Simulation summary

compound; system; method; remark; result
amorphous gallium zinc oxide with an atomic Ga:Zn ratio of 5:1; "O atom (bonded to 2 Ga and 1 Zn; 2.71 Å from the defect) at an O vacancy (charge 0; the missing O was bonded to 2 Ga and 2 Zn; nearest metals Ga at 1.5 Å, Ga at 1.7 Å, Zn at 2.5 Å, Zn at 2.6 Å and Ga at 3.3 Å)"; HSE06 on r2SCAN geometries; "such values missed their lab check; a learned potential made the glass"; quadrupole coupling C_Q of ¹⁷O 5.98 MHz
amorphous indium gallium oxide with an atomic In:Ga ratio of 1:1; "O atom (bonded to 1 In and 2 Ga; to 2 In without the defect; 2.24 Å from the defect) at interstitial H (charge -1; as H on metal; nearest metals In at 1.7 Å, In at 2.0 Å, Ga at 3.2 Å, Ga at 3.5 Å and In at 3.5 Å)"; HSE06 on r2SCAN geometries; "such values missed their lab check; a learned potential made the glass; usually not the lowest form at this charge; includes a lasting rearrangement of the glass"; quadrupole coupling C_Q of ¹⁷O 5.34 MHz
amorphous phase of In-Ga-Zn-O with 3:1:1 cation stoichiometry; "O atom (bonded to 3 In; 1.73 Å from the defect) at interstitial H (charge -1; as a hydroxyl; nearest metals In at 2.4 Å, In at 2.5 Å, In at 2.9 Å, Ga at 2.9 Å and Ga at 3.3 Å)"; DFT (r2SCAN); "such values missed their lab check; a learned potential made the glass; metals trap two of the electrons, and in HSE06 such forms are almost never as stable as charge +1; the sign means little, as η is near 1"; "quadrupole coupling C_Q of ¹⁷O 1.43 MHz; field-gradient asymmetry η 0.99"
amorphous indium gallium oxide with an atomic In:Ga ratio of 3:1; "O atom (neighbours Ga at 1.81 Å (which has 4 O), In at 2.06 Å (5 O), In at 2.37 Å (6 O); 2.35 Å from the defect) at interstitial H (charge -1; as H on metal; nearest metals In at 1.8 Å, In at 2.0 Å, Ga at 2.8 Å, In at 3.0 Å and Ga at 3.1 Å)"; DFT (r2SCAN); "such values missed their lab check; a learned potential made the glass; usually not the lowest form at this charge"; "quadrupole coupling C_Q of ¹⁷O 4.85 MHz; field-gradient asymmetry η 0.72"
amorphous phase of In-Ga-Zn-O with 1:2:1 cation stoichiometry; O atom (bonded to 3 In and 1 Zn at 2.05 to 2.26 Å), no defects, quench #3; DFT (r2SCAN); "such values missed their lab check; a learned potential made the glass"; "quadrupole coupling C_Q of ¹⁷O -2.71 MHz; field-gradient asymmetry η 0.48"
reduced-density amorphous InGaZnO4 (ρ = 5.53 g cm⁻³); O atom (bonded to 1 In and 2 Ga at 1.84 to 2.18 Å), no defects, quench #2; r2SCAN with semicore states; "such values missed their lab check; a learned potential made the glass"; quadrupole coupling C_Q of ¹⁷O 4.81 MHz
amorphous In-Ga-Zn oxide (In:Ga:Zn = 2:1:1); "O atom (bonded to 3 In; 3.72 Å from the defect) at an O vacancy (charge +2; the missing O was bonded to 2 In and 1 Ga; nearest metals In at 2.3 Å, Ga at 2.4 Å, In at 2.4 Å, In at 2.7 Å and Ga at 3.5 Å)"; DFT (r2SCAN); "such values missed their lab check; a learned potential made the glass; includes a lasting rearrangement of the glass"; "quadrupole coupling C_Q of ¹⁷O 3.76 MHz; field-gradient asymmetry η 0.52"
amorphous In-Zn oxide (In:Zn = 1:3); "O atom (bonded to 4 Zn; 3.85 Å from the defect) at an O vacancy (charge +2; the missing O was bonded to 2 In and 2 Zn; nearest metals In at 2.1 Å, Zn at 2.6 Å, Zn at 2.6 Å, In at 2.7 Å and Zn at 3.2 Å)"; LAK on r2SCAN geometries; "such values missed their lab check; a learned potential made the glass; includes a lasting rearrangement of the glass"; quadrupole coupling C_Q of ¹⁷O 1.69 MHz